First-principles data

We ran DFT-HSE06 on substitutional Mn–Te vacancy complex, with Mn at the Mo site, in freestanding monolayer 2H-MoTe2 (remark: such sites, shapes and spins missed their lab check) and found that its distance from the Mn atom to its nearest neighbour, Te (charge -2) is 2.60 Å and its Bader charge of the Mn atom (charge -2) is 0.81 e.